Crystal	Space group	Functional	Remark	Result
Am4LaN5	I4/m, #87	r²SCAN	-	cell volume per atom 16.2 A^3/atom
Rh14IrZn	Amm2	r²SCAN	-	formation energy from the elements -0.02 eV atom⁻¹
antiperovskite CFe3Sn	-	r²SCAN	-	principal component of the electric field gradient at the iron site -7.19 ×10²¹ V/m²; EFG asymmetry parameter η at the Fe site 0.34; principal component of the electric field gradient at the tin site 3.40 ×10²¹ V/m²; EFG asymmetry parameter η at the Sn site 0.00; principal component of the electric field gradient at the carbon site 0.21 ×10²¹ V/m²; EFG asymmetry parameter η at the C site 0.00
O3Sr2Zn	Pnma, #62	r²SCAN	-	electron DOS effective mass 0.35 mₑ; effective density of states in the conduction band at 300 K 5.1e+18 cm⁻³; energy separation to the next conduction band 0.78 eV; effective mass (holes) 3.2 mₑ; density of states effective mass of holes 4.6 mₑ; N_v at 300 K 2.5e+20 cm⁻³
Ca6Se8Y	Fm-3m, #225	r2SCAN+rVV10	metallic, and in good metals electrons carry most of the heat	Pugh's ratio B/G 1.95; P-wave velocity V_P 4.46 km/s; shear wave velocity 2.46 km/s; Debye velocity 2.74 km/s; Debye temperature T_D 272 K; glass limit of κ_lat 0.58 W m⁻¹ K⁻¹
Ga4Pt5Sr2	Fmmm, #69	r²SCAN	-	reflectance (λ = 450 nm) 49 %; reflectance (λ = 550 nm) 59 %; reflectance (λ = 633 nm) 61 %; reflectance (λ = 650 nm) 62 %
Cs2PtTe2	Immm, #71	r2SCAN+rVV10	-	Cs 5p orbital occupancy per atom 6.0; VBM-referenced center of mass of the occupied Cs 5p partial DOS -9.20 eV; Pt 5d orbital occupancy per atom 9.1; VBM-referenced center of mass of the occupied Pt 5d partial DOS -2.53 eV; Te 5s orbital occupancy per atom 1.8; VBM-referenced center of mass of the occupied Te 5s partial DOS -10.97 eV
ORb5Tl3	Cmcm, #63	r²SCAN	-	Rb 4p orbital occupancy per atom 5.9; VBM-referenced center of mass of the occupied Rb 4p partial DOS -12.68 eV; Tl 6s orbital occupancy per atom 1.5; VBM-referenced center of mass of the occupied Tl 6s partial DOS -5.73 eV; Tl 6p orbital occupancy per atom 2.0; VBM-referenced center of mass of the occupied Tl 6p partial DOS -1.26 eV